Compound  Symmetry  System  Theory  Result
Na-Sr-Zn-Bi compound NaSrZnBi  F$\bar{4}$3m  -  WC  computed band gap 0.24 eV
ordered Mo$_{0.5}$W$_{0.5}$  P4/nmm  superlattice period 2 + 2  DFT (r2SCAN)  bulk modulus 296 GPa
SiS$_2$  -  freestanding sheet, bilayer, 180° twist, S above subsurface S  r2SCAN+D4  electron affinity 4.99 eV
AgScS$_2$ (silver scandium sulfide)  I$\bar{4}$2d  -  DFT-PBEsol  volume 23.2 Å³/atom